DFT results

We ran hybrid DFT (HSE06) on a neutral native O interstitial in La₂YLuO₆ (#146) (30-atom simulation cell, with respect to the elemental phases) and found that its formation energy E_f is 0.56 eV.
When a neutral Pt-on-Hf antisite in Hf2TiPt9 (P4/mmm) (48-atom cell, from the pure elements) is calculated with DFT (PBEsol) (remark: doubtful), the formation energy E_f is 3.99 eV.
When neutral Nb on the Ta site in ordered Ta₀.₅Nb₁.₅C (#31) (24-atom simulation cell, with respect to the elemental phases) is calculated with mBEEF (remark: doubtful: it includes the strain energy of another functional's geometry), the formation energy E_f is 0.09 eV.
When neutral In on the Sc site in Sc₃Ag₃InSe₈ (#166) (30-atom simulation cell, with respect to the elemental phases) is calculated with DFT (LDA) (remark: doubtful: it includes the strain energy of another functional's geometry), the formation energy E_f is 2.94 eV.
When a neutral In-site vacancy (site 1 of 3) in In₄HgSe₃ (#31) (32-atom simulation cell, with respect to the elemental phases) is calculated with DFT (r2SCAN), the formation energy E_f is 0.45 eV.
We ran PET-OMat-S (machine-learned potential) on a neutral Ta-site vacancy (site 1 of 2) in Ta₃V₂N₅ (#187) (40-atom simulation cell, with respect to the elemental phases) and found that its formation energy E_f is 2.94 eV.
We ran AM05 on a neutral P-site vacancy (site 2 of 4) in In₃Ga₂P₄As (#8) (30-atom simulation cell, with respect to the elemental phases) (remark: doubtful: it includes the strain energy of another functional's geometry) and found that its formation energy E_f is 2.67 eV.
When a neutral Ga-site vacancy (site 1 of 2) in ordered In₀.₇₅Ga₀.₂₅Se (#1) (32-atom simulation cell, with respect to the elemental phases) is calculated with HSE06+D3(BJ) (remark: doubtful: it includes the strain energy of another functional's geometry), the formation energy E_f is 3.13 eV.
When a neutral interstitial N atom in Ir₂InO₆ (#162) (27-atom simulation cell, with respect to the elemental phases) is calculated with mBEEF (remark: doubtful: it includes the strain energy of another functional's geometry), the formation energy E_f is 3.09 eV.
We ran PET-OMAD-S (machine-learned potential) on a neutral Al vacancy (next to 8 Al and 2 Ru) in YRuAl11 (P-1) (26-atom cell, from the pure elements) and found that its formation energy E_f is 0.40 eV.
When a neutral S interstitial in La4Cu4O4SSe3 (P4mm) (32-atom cell, from the pure elements) is calculated with DFT (PBEsol), the formation energy E_f is 1.63 eV.
When a neutral H interstitial in In3Ga3PSb5 (Cm) (36-atom cell, from the pure elements) is calculated with TM (remark: doubtful: it includes the strain energy of another functional's geometry), the formation energy E_f is 0.99 eV.
We ran r²SCAN+D3(BJ) on a neutral N-site vacancy (next to 3 Al and 1 Y) in YGaAl₆N₈ (#111) (32-atom simulation cell, with respect to the elemental phases) and found that its formation energy E_f is 4.94 eV.
When a neutral Ag-site vacancy in a sheet of Ag₂HfCl₆ (36-atom simulation cell, with respect to the elemental phases) is calculated with MACE-MPA-0 (machine-learned potential), the formation energy E_f is -0.09 eV.
When neutral S on the Pd site in Pd₃Bi₂S₂ (#199) (28-atom simulation cell, with respect to the elemental phases) is calculated with DFT (PBEsol), the formation energy E_f is 1.77 eV.
When a neutral N interstitial in Zr3Co2In3 (P31m) (24-atom cell, from the pure elements) is calculated with DFT (r2SCAN), the formation energy E_f is -1.85 eV.
When a neutral Ga-site vacancy (11-fold site) in BaNi₄Ga₆ (#187) (33-atom simulation cell, with respect to the elemental phases) is calculated with MACE-MPA-0 (machine-learned potential), the formation energy E_f is 1.98 eV.
When a neutral Ga-site vacancy in VCuGa₂ (#123) (32-atom simulation cell, with respect to the elemental phases) is calculated with PET-MAD-S 1.6 (machine-learned potential), the formation energy E_f is 1.63 eV.
When a neutral interstitial O atom in Ti₂WCu (#123) (32-atom simulation cell, with respect to the elemental phases) is calculated with DFT (r2SCAN), the formation energy E_f is -3.88 eV.
We ran DFT (PBEsol) on neutral Y on the Ag site in BaYAgSSe₂ (#63) (36-atom simulation cell, with respect to the elemental phases) and found that its formation energy E_f is -0.26 eV.
When a neutral Ge-site vacancy in Fe₆Ge₂P (#189) (27-atom simulation cell, with respect to the elemental phases) is calculated with OFR2 (remark: doubtful: it includes the strain energy of another functional's geometry), the formation energy E_f is 1.45 eV.
We ran DFT (PBEsol) on a neutral vanadium-site vacancy in GdV₄Mn₃O₁₂ (#204) (40-atom simulation cell, with respect to the elemental phases) and found that its formation energy E_f is 2.64 eV.
When a neutral Se-site vacancy (site 1 of 5) in In₄Ga₄S₃Se₅ (#156) (48-atom simulation cell, with respect to the elemental phases) is calculated with PET-OMat-S (machine-learned potential) (remark: doubtful: it includes the strain energy of another functional's geometry), the formation energy E_f is 1.30 eV.
When a neutral Ni-site vacancy (site 1 of 2) in Ni₂AgCuAl₆ (#156) (40-atom simulation cell, with respect to the elemental phases) is calculated with SOGGA, the formation energy E_f is 2.05 eV.
When a neutral native As interstitial in Ga₃Al₂N₂As₃ (#8) (40-atom simulation cell, with respect to the elemental phases) is calculated with optB86b-vdW (remark: doubtful: it includes the strain energy of another functional's geometry), the formation energy E_f is 2.63 eV.
When neutral Mo on the vanadium site in VMo₄Ge₃ (#15) (32-atom simulation cell, with respect to the elemental phases) is calculated with hybrid DFT (HSE06) (remark: doubtful: it includes the strain energy of another functional's geometry), the formation energy E_f is 0.64 eV.
When a neutral Zr-site vacancy (site 2 of 2) in Hf₃Zr₂S₉Se (#156) (45-atom simulation cell, with respect to the elemental phases) is calculated with r²SCAN+D3(BJ), the formation energy E_f is 7.83 eV.
When a neutral Pt vacancy (next to 6 Se) in Hf2Pt2S3Se5 (P3m1) (48-atom cell, from the pure elements) is calculated with r²SCAN+D3(BJ), the formation energy E_f is 3.53 eV.
We ran r²SCAN+D3(BJ) on a neutral interstitial B atom in ScCu₂Zn₁₀ (#2) (26-atom simulation cell, with respect to the elemental phases) (remark: doubtful: it includes the strain energy of another functional's geometry) and found that its formation energy E_f is 1.46 eV.
When neutral Zn on the Sc site (4-fold site) in Sc₂ZnO₄ (#160) (28-atom simulation cell, with respect to the elemental phases) is calculated with PET-OMat-S (machine-learned potential), the formation energy E_f is 6.33 eV.
We ran DFT (PBEsol) on neutral P on the Ga site (site 1 of 4) in In₃Ga₄P₇ (#160) (42-atom simulation cell, with respect to the elemental phases) and found that its formation energy E_f is 2.52 eV.
When a neutral interstitial N atom in Y₆BiSe₅ (#12) (36-atom simulation cell, with respect to the elemental phases) is calculated with hybrid DFT (HSE06) (remark: doubtful: it includes the strain energy of another functional's geometry), the formation energy E_f is -1.63 eV.